adsorbed atomic bromine on (0001)-oriented Ru bearing a complete hydrogen adlayer in fcc hollows (0.99/nm² coverage) was studied in RPBE (remark: a bond of the surface opens), where its d_min(Br_ads-Ru_surf) equals 2.67 angstrom.
An O atom (bonded to 2 In and 1 Ga; 3.75 Å from the defect) at an O vacancy (charge 0; the missing O was bonded to 1 In, 1 Ga and 2 Zn; nearest metals Ga at 1.7 Å, Zn at 1.7 Å, In at 2.6 Å, Zn at 2.8 Å and Ga at 3.7 Å) in a-InGaZnO₄ obtained at a quenching rate of 3 K ps⁻¹ was studied in r2SCAN (remark: such values missed their lab check; a learned potential made the glass; the sign means little, as η is near 1), where its ¹⁷O quadrupole coupling constant (C_Q) equals -2.98 MHz and its quadrupolar asymmetry parameter ηQ equals 0.95.
The reaction Mo(C6H6)2 → Mo(C6H6)* + C6H6 on amorphous Al₂O₃ with 7.2 OH/nm² (A = 1.11 nm² per cell) was studied in optB88-vdW//r²SCAN+rVV10 (remark: r2SCAN+rVV10 missed its lab check on barriers; a higher saddle may lie on the way; a lower path may exist; one patch of a glass that a learned potential made; the slab has a lower form), where its energy barrier with respect to the adsorbed state equals 1.66 eV.
Within HISS, molecular H₂ at an interstitial site in a-Ga-Zn-O (Ga:Zn atomic ratio 2:1) (remark: a learned potential made the glass; not checked against measurements) is found to have a standard deviation of the lowest single-hop H₂ migration barrier over void-adjacent sites in charge state 0 of 0.49 eV and a SD of min. single-hop barrier over void-adjacent sites (H₂ → metal-bound H + OH, charge 0) of 0.29 eV.